Calculated properties

Mn₂NbS₆ [C2/m, No. 12] | a learned potential, on slabs that it relaxed and DFT didn't | Wulff-averaged surface energy from slabs optimized by a machine learning interatomic potential without DFT relaxation 0.33 J/m^2 | Wulff area fraction of the main facet family from slabs relaxed with a machine-learning potential but not with DFT 53 % | Wulff shape flatness (MLIP-relaxed slabs, no DFT relaxation) 2.81 | elongation of the Wulff construction from slabs optimized with a machine learning interatomic potential but not with DFT 1.052 | Wulff particle sphericity Ψ (surface slabs relaxed by a machine-learning force field, not DFT) 0.76
SrAg8Ga4 [I4/mmm] | a learned potential, on slabs that it relaxed and DFT didn't | Wulff-averaged surface energy from slabs optimized by a machine learning interatomic potential without DFT relaxation 1.11 J/m^2 | Wulff area fraction of the main facet family from slabs relaxed with a machine-learning potential but not with DFT 19 % | Wulff shape flatness (MLIP-relaxed slabs, no DFT relaxation) 1.113 | elongation of the Wulff construction from slabs optimized with a machine learning interatomic potential but not with DFT 1 | Wulff particle sphericity Ψ (surface slabs relaxed by a machine-learning force field, not DFT) 0.98
Er₄SiSe₃ [I4/mmm, No. 139], face: (0 0 1) | a learned potential, on slabs that it relaxed and DFT didn't | Wulff-averaged surface energy from slabs optimized by a machine learning interatomic potential without DFT relaxation 0.90 J/m^2 | Wulff area fraction of the main facet family from slabs relaxed with a machine-learning potential but not with DFT 60 % | Wulff shape flatness (MLIP-relaxed slabs, no DFT relaxation) 1 | elongation of the Wulff construction from slabs optimized with a machine learning interatomic potential but not with DFT 1.05 | Wulff particle sphericity Ψ (surface slabs relaxed by a machine-learning force field, not DFT) 0.82 | Wulff area fraction of {001} from slabs relaxed with a machine-learned potential and not with DFT 30.6 %
CeRhAl4Si2 [P4/mmm] | a learned potential, on slabs that it relaxed and DFT didn't | Wulff-averaged surface energy from slabs optimized by a machine learning interatomic potential without DFT relaxation 1.31 J/m^2 | Wulff area fraction of the main facet family from slabs relaxed with a machine-learning potential but not with DFT 49 % | Wulff shape flatness (MLIP-relaxed slabs, no DFT relaxation) 1.211 | elongation of the Wulff construction from slabs optimized with a machine learning interatomic potential but not with DFT 1 | Wulff particle sphericity Ψ (surface slabs relaxed by a machine-learning force field, not DFT) 0.94
TiTa₈ [I4/mmm, No. 139], face: (0 0 1) | a learned potential, on slabs that it relaxed and DFT didn't | Wulff-averaged surface energy from slabs optimized by a machine learning interatomic potential without DFT relaxation 2.76 J/m^2 | Wulff area fraction of the main facet family from slabs relaxed with a machine-learning potential but not with DFT 36 % | Wulff shape flatness (MLIP-relaxed slabs, no DFT relaxation) 1 | elongation of the Wulff construction from slabs optimized with a machine learning interatomic potential but not with DFT 1.02 | Wulff particle sphericity Ψ (surface slabs relaxed by a machine-learning force field, not DFT) 0.96 | Wulff area fraction of {001} from slabs relaxed with a machine-learned potential and not with DFT 3.2 %
HoAuIn [P6̄2m, No. 189], face: (0 0 1) | a learned potential, on slabs that it relaxed and DFT didn't | Wulff-averaged surface energy from slabs optimized by a machine learning interatomic potential without DFT relaxation 1.39 J/m^2 | Wulff area fraction of the main facet family from slabs relaxed with a machine-learning potential but not with DFT 55 % | Wulff shape flatness (MLIP-relaxed slabs, no DFT relaxation) 1.139 | elongation of the Wulff construction from slabs optimized with a machine learning interatomic potential but not with DFT 1 | Wulff particle sphericity Ψ (surface slabs relaxed by a machine-learning force field, not DFT) 0.96 | Wulff area fraction of {001} from slabs relaxed with a machine-learned potential and not with DFT 1 %
Ta4Ni3 [P6/mmm] | a learned potential, on slabs that it relaxed and DFT didn't | Wulff-averaged surface energy from slabs optimized by a machine learning interatomic potential without DFT relaxation 2.90 J/m^2 | Wulff area fraction of the main facet family from slabs relaxed with a machine-learning potential but not with DFT 34 % | Wulff shape flatness (MLIP-relaxed slabs, no DFT relaxation) 1.12 | elongation of the Wulff construction from slabs optimized with a machine learning interatomic potential but not with DFT 1 | Wulff particle sphericity Ψ (surface slabs relaxed by a machine-learning force field, not DFT) 0.98
Zr₃FeSi₃ [C2/m, No. 12] | a learned potential, on slabs that it relaxed and DFT didn't | Wulff-averaged surface energy from slabs optimized by a machine learning interatomic potential without DFT relaxation 2.30 J/m^2 | Wulff area fraction of the main facet family from slabs relaxed with a machine-learning potential but not with DFT 11.9 % | Wulff shape flatness (MLIP-relaxed slabs, no DFT relaxation) 1.02 | elongation of the Wulff construction from slabs optimized with a machine learning interatomic potential but not with DFT 1.06 | Wulff particle sphericity Ψ (surface slabs relaxed by a machine-learning force field, not DFT) 0.96
NaCu₂O₂ [Pnma, No. 62] | a learned potential, on slabs that it relaxed and DFT didn't | Wulff-averaged surface energy from slabs optimized by a machine learning interatomic potential without DFT relaxation 0.548 J/m^2 | Wulff area fraction of the main facet family from slabs relaxed with a machine-learning potential but not with DFT 50 % | Wulff shape flatness (MLIP-relaxed slabs, no DFT relaxation) 1.95 | elongation of the Wulff construction from slabs optimized with a machine learning interatomic potential but not with DFT 1.05 | Wulff particle sphericity Ψ (surface slabs relaxed by a machine-learning force field, not DFT) 0.76
NiAs₂O₆ [P3̄1m, No. 162] | a learned potential, on slabs that it relaxed and DFT didn't | Wulff-averaged surface energy from slabs optimized by a machine learning interatomic potential without DFT relaxation 1.246 J/m^2 | Wulff area fraction of the main facet family from slabs relaxed with a machine-learning potential but not with DFT 40 % | Wulff shape flatness (MLIP-relaxed slabs, no DFT relaxation) 1.6 | elongation of the Wulff construction from slabs optimized with a machine learning interatomic potential but not with DFT 1 | Wulff particle sphericity Ψ (surface slabs relaxed by a machine-learning force field, not DFT) 0.92
AgTaWO₆ [R3, No. 146] | a learned potential, on slabs that it relaxed and DFT didn't | Wulff-averaged surface energy from slabs optimized by a machine learning interatomic potential without DFT relaxation 1.00 J/m^2 | Wulff area fraction of the main facet family from slabs relaxed with a machine-learning potential but not with DFT 43 % | Wulff shape flatness (MLIP-relaxed slabs, no DFT relaxation) 1.113 | elongation of the Wulff construction from slabs optimized with a machine learning interatomic potential but not with DFT 1 | Wulff particle sphericity Ψ (surface slabs relaxed by a machine-learning force field, not DFT) 0.94
Cu₄SiP₈ [I4₁/a, No. 88] | a learned potential, on slabs that it relaxed and DFT didn't | Wulff-averaged surface energy from slabs optimized by a machine learning interatomic potential without DFT relaxation 1.08 J/m^2 | Wulff area fraction of the main facet family from slabs relaxed with a machine-learning potential but not with DFT 29 % | Wulff shape flatness (MLIP-relaxed slabs, no DFT relaxation) 1.08 | elongation of the Wulff construction from slabs optimized with a machine learning interatomic potential but not with DFT 1 | Wulff particle sphericity Ψ (surface slabs relaxed by a machine-learning force field, not DFT) 0.954